formula & symmetry & theory & result \\
\hline
BaLa2MnSe5 & I4/mcm & r2SCAN+rVV10 shifted to the HSE06 gap & ordinary refractive index at 589 nm 3.06; refractive index along the c axis at 589 nm 3.08 \\
CeIr3 & R-3m & r2SCAN & density of states at the Fermi energy 0.76 per eV per atom \\
K2ZrBr4Cl2 & C2/m & r2SCAN with spin–orbit coupling & spin-orbit-induced spin splitting in the valence band 0.00 meV; k-linear spin-splitting coefficient of the valence band 0.00 eV Å; spin splitting of the conduction band 0.00 meV; spin-splitting strength α in the conduction band 0.00 eV Å \\
CsRbNaAs & P-3m1 & r2SCAN+rVV10 & in-plane (ab) hole effective mass 3.9 m_0; m_h* (∥ c) 4.0 m_0 \\
C5H6N2O2 & Ibam & r2SCAN+rVV10 & energy above the ground-state hull 155 meV per atom; crystal binding energy relative to isolated atoms 4.90 eV atom⁻¹; mass density 1.63 g/cm3 \\
CsRb2K(TeO3)2 & P321 & r2SCAN & formation energy from the elements -1.61 eV atom⁻¹ \\
Ti2AlN & P63/mmc & r2SCAN & ε_2^inter(0.5 eV) 23; ε_2^inter(0.75 eV) 25; ε_2^inter(1 eV) 27; ε_2^inter(1.25 eV) 28; ε_2^inter(1.5 eV) 22; ε_2^inter(2 eV) 14 \\
CsK3In2Cl6 & C2/m & r2SCAN+rVV10 & principal component of the electric field gradient at the cesium site -5.34 ×10²¹ V/m²; EFG asymmetry (Cs) 0.30; Cs NQCC (absolute value) 0.443 MHz; frequency of the uppermost Cs NQR line 0.094 MHz; principal component of the electric field gradient at the indium site -2.03 ×10²¹ V/m²; EFG asymmetry (In) 0.24 \\
MnP2O8 & C2/c & r2SCAN+U & magnetic moment per atom 0.00 μ_B/atom \\
La2Pt8As & Amm2 & r2SCAN & nearest-neighbour Pt–As distance 2.32 angstrom; shortest Pt–Pt distance 2.66 angstrom; nearest-neighbour La–Pt distance 3.05 angstrom \\
BaMo3Te3 & P6_3/m & r2SCAN+rVV10 & spectral width of the indefinite-permittivity range 0.21 eV; interband ε_2 averaged over 800–2500 nm 4.8 \\
Mg3Ni2In2 & R-3m & r2SCAN & bulk elastic modulus 75 GPa \\